First-principles data

* Zn2HgSnS4 in Pmm2: MS0 density of states within about 0.4 eV of the Fermi energy 0.158 states/eV per atom
* Hf$_6$Se$_5$S in P$\bar{6}$2m: GGA-PBEsol density of states within about 0.4 eV of the Fermi energy 0.306 states/eV per atom, G$_{Hill}$ 88.98 GPa, polycrystalline Young's modulus (Hill) 220.5 GPa, maximum phonon frequency at Γ (simulation cell) 294.0 1/cm, enthalpy of mixing ΔH$_{mix}$ from the P63/mmc end members HfSe and HfS 9.17 meV/atom, Poisson's ratio (Hill) 0.239